{"formula": "CoPt4Ni4", "sg": "#139", "case": "(100) face, film 11.9 angstroms in thickness", "xc": "GGA-PBEsol", "E_surf [J/m2]": 2.5}
{"formula": "RbKCd2As2", "sg": "P-3m1", "case": "(11-20) surface, 6.8 Å film", "xc": "GGA-PBEsol", "E_surf [J/m2]": 0.5}
{"formula": "Hf6In2N", "sg": "#164", "case": "(10-10) face, film 10.8 angstroms in thickness", "xc": "HSE", "remark": "doubtful: it includes the strain energy of another functional's geometry", "E_surf [J/m2]": 1.6}
{"formula": "In2GaTe3", "sg": "C2/m", "case": "(100) surface, 6.4 Å film", "xc": "GGA-PBEsol", "E_surf [J/m2]": 0.4}
{"formula": "Pt3Cu2", "sg": "#83", "case": "(110) face, film 4.3 angstroms in thickness", "xc": "rev-vdW-DF2", "remark": "doubtful: it includes the strain energy of another functional's geometry", "E_surf [J/m2]": 2.2}
{"formula": "ZrTa5Ru6", "sg": "#10", "case": "(001) face, film 6.8 angstroms in thickness", "xc": "HSE", "remark": "doubtful: it includes the strain energy of another functional's geometry", "E_surf [J/m2]": 2.4}
{"formula": "Sr3PdCu", "sg": "#11", "case": "(010) face, film 8.3 angstroms in thickness", "xc": "HSE", "remark": "doubtful: it includes the strain energy of another functional's geometry", "E_surf [J/m2]": 0.6}
{"formula": "TlCdSbCl6", "sg": "#149", "case": "(11-20) face, film 10.2 angstroms in thickness", "xc": "SCAN", "remark": "doubtful: it includes the strain energy of another functional's geometry", "E_surf [J/m2]": 0.2}
{"formula": "Mo4Rh5Zn", "sg": "#123", "case": "(101) face, film 8.1 angstroms in thickness", "xc": "MACE-MPA-0 (machine-learned potential)", "E_surf [J/m2]": 2.4}
{"formula": "YInSe3", "sg": "#11", "case": "(100) face, film 13.9 angstroms in thickness", "xc": "DFT-LDA", "remark": "doubtful: it includes the strain energy of another functional's geometry", "E_surf [J/m2]": 0.3}
{"formula": "WPt8", "sg": "#139", "case": "(001) face, film 3.9 angstroms in thickness", "xc": "PET-OMAD-S (machine-learned potential)", "E_surf [J/m2]": 2.3}
{"formula": "LaCoAl", "sg": "Pbcm", "case": "(100) surface, 16.7 Å film", "xc": "HSE", "remark": "doubtful: it includes the strain energy of another functional's geometry", "E_surf [J/m2]": 0.7}
{"formula": "BaAu4As2", "sg": "#12", "case": "(100) face, film 12.0 angstroms in thickness", "xc": "r²SCAN", "E_surf [J/m2]": 0.6}
{"formula": "SrCaInN", "sg": "#63", "case": "(001) face, film 7.4 angstroms in thickness", "xc": "PET-MAD-S 1.6 (machine-learned potential)", "E_surf [J/m2]": 0.7}
{"formula": "InBi3Te4", "sg": "#139", "case": "(100) face, film 6.4 angstroms in thickness", "xc": "HSE03", "remark": "doubtful: it includes the strain energy of another functional's geometry", "E_surf [J/m2]": 0.2}
{"formula": "Cu3Au-type Ni3Sn", "case": "(111) face, film 8.5 angstroms in thickness", "xc": "CHGNet 0.3.0 (machine-learned potential)", "E_surf [J/m2]": 1.0}